Compound & Space group & Case & Functional & Result \\
\hline
TiVCr2N4 & Pm & - & r2SCAN meta-GGA & volume per atom 9 Å³/atom \\
Ni3Ag3Sn2 & P4mm & -2.4% biaxial strain in the (001) plane & r2SCAN meta-GGA & perpendicular strain ε_⊥ along the (001) normal 4.900 % \\